ωB97X-D3(BJ) (ωB97X-V for some structures) gives the protolytic elimination of HF from RuF5 + H2O2 to form Ru(OOH)F4 in the gas phase a ΔS‡_quartet at 298 K and 1 bar versus separated reactants of -146.9 J/(mol K) and a zero-point vibrational energy contribution to the activation enthalpy from separated reactants, quartet path of -0.8 kJ/mol.
ωB97M-V/SMD//B3LYP-D4 predicts that the intermediate formed when H2O2 oxidizes the Al-N bond of the AlN model cluster Al(OH)2(H2O)-NH2 in water (3 further explicit waters, etchant at 1 mol/L, multistep oxidation; at this point: with the bond whole and a new group other than water on the metal) has a Wiberg bond index (WBI) for the Al-N bond to the departing group of 0.35, a net atomic charge of the aluminum centre from intrinsic atomic orbitals of 1.46 e and a leaving-nitrogen IAO charge of -0.80 e.